With r²SCAN+D3(BJ), we obtain for Y<sub>2</sub>Se<sub>3</sub> (space group No. 166) a volume of 28.3 Å³ per atom.

Calculations on La2LuZr3Ga4 (space group C222) with HSE06 yield a volume of 24.5 Å³ per atom.